According to r2SCAN+rVV10, a free-standing (100) film of 6 cation layers cut from polar orthorhombic (Pca21) HfO2 (polar axis c, with 4 H2O taken up on each face per 25 Å² cell) (remark: not checked against measurements) has a longitudinal surface stress along the 5.01 Å edge of the surface cell (negative if compressive) of -0.17 N/m, a transverse surface stress (90° to the 5.01 Å cell axis, tensile > 0) of -2.05 N/m and a magnitude of the shear component of the surface stress along the 5.01 Å axis of 0.38 N/m.